crystal & case & theory & remark & thermochemical threshold energy at 0 K [eV] \\
\hline
gas-phase dissociative ionization e⁻ + Hf(NHtBu)(OMe)3 → Hf(NHtBu)(OMe)2⁺ (rearranged) + OCH3 + 2 e⁻ & - & B2GP-PLYP-D3(BJ)//ωB97X-D3(BJ) & not checked against measurements & 10.67 \\
gas-phase dissociative electron attachment e⁻ + Ti(NH2)3(NMe2) → Ti(NH2)2(NMe2) + NH2⁻ & - & CCSD(T)//ωB97X-D3(BJ) & not checked against measurements & 3.14 \\
gas-phase dissociative ionization e⁻ + Ni(EtCp)H → Ni(EtCp)⁺ + H + 2 e⁻ & - & CCSD(T)//ωB97X-D3(BJ) & not checked against measurements; a ground state's spin is unsure & 9.52 \\
the gas-phase dissociative electron attachment e⁻ + SnH3(NHtBu) → SnH3⁻ + NHtBu & - & CCSD(T)//ωB97X-D3(BJ) & not checked against measurements & 1.07 \\
gas-phase dissociative electron attachment e⁻ + Te(tBu)Cl → Te(tBu)⁻ + Cl & - & B2GP-PLYP-D3(BJ)//ωB97X-D3(BJ) & not checked against measurements & 0.93 \\
gas-phase dissociative electron attachment e⁻ + VCpF → VF + Cp⁻ & - & ωB97M-V//ωB97X-D3(BJ) & not checked against measurements & 2.77 \\
the gas-phase dissociative ionization e⁻ + Y(NH2)(NMe2)2 → Y(NH2)(NMe2) + NMe2⁺ (rearranged) + 2 e⁻ & - & r2SCAN-D4//ωB97X-D3(BJ) & not checked against measurements & 9.32 \\
the gas-phase ion-pair formation e⁻ + W(CO)4(py) → W(CO)4⁻ + pyridine⁺ + e⁻ & py: pyridine & ωB97M-V//ωB97X-D3(BJ) & not checked against measurements & 8.99 \\
gas-phase dissociative electron attachment e⁻ + ZnCl2(OMe2) → ZnCl2⁻ + Me2O & - & CCSD(T)//ωB97X-D3(BJ) & not checked against measurements & -0.20 \\
the gas-phase ion-pair formation e⁻ + MoO2H(iPr-amd) → Mo(O)H(iPr-amd)⁺ + O⁻ + e⁻ & iPr-amd: N,N'-diisopropylacetamidinato & B2GP-PLYP-D3(BJ)//ωB97X-D3(BJ) & not checked against measurements & 11.58 \\
gas-phase dissociative ionization e⁻ + La(NH2)(OiPr)2 → La(NH2)(OiPr)⁺ + OiPr + 2 e⁻ & - & r2SCAN-D4//ωB97X-D3(BJ) & not checked against measurements & 9.23 \\
the gas-phase dissociative ionization e⁻ + BMe2(Me-amd) → BMe(Me-amd) + CH3⁺ + 2 e⁻ & Me-amd: N,N'-dimethylacetamidinato & r2SCAN-D4//ωB97X-D3(BJ) & not checked against measurements & 13.30 \\